1. Sc(OH)2(H2O)-NHSc(OH)2(H2O) in an aqueous medium, before any attack on the bond shown by the dash, its lowest tautomer has a proton moved: B3LYP-D4/C-PCM r(Sc–N_leaving) 2.185 Å
2. TS2 (Sc–N bond cleavage, ScN model cluster Sc(OH)2(H2O)-NHSc(OH)2(H2O), aqueous F⁻ etchant), 3 further explicit waters, etchant at 1 mol/L, a path on which the metal first binds the new group; at this point: Sc-N breaks and H transfer: B3LYP-D4/C-PCM r(Sc–N_leaving) 2.865 Å, imaginary frequency (absolute value) 148 cm-1
3. protolytic ligand substitution of ScCl3(g) with HN(CH3)2(g) that produces Sc(N(CH3)2)Cl2(g) and releases HCl(g): ωB97X-D3(BJ) newly formed Sc–N bond distance in product 1 1.93 Å, Mayer bond order of the new Sc-N bond in the first product 1.08, Sc Hirshfeld charge (first product) 0.68 e, distance between the newly bonded H and Cl atoms in the second product 1.28 Å, Mayer bond order between the newly bonded H and Cl atoms in the second product 0.99
4. reaction ScBr3(g) + SiH3N(CH3)2(g) → Sc(N(CH3)2)Br2(g) + SiH3Br(g) (ligand exchange): ωB97X-D3(BJ) newly formed Sc–N bond distance in product 1 1.93 Å, Mayer bond order of the new Sc-N bond in the first product 1.09, Sc Hirshfeld charge (first product) 0.62 e, distance between the newly bonded Si and Br atoms in the second product 2.21 Å, Mayer bond order between the newly bonded Si and Br atoms in the second product 1.13, Si Hirshfeld charge (product 2) 0.31 e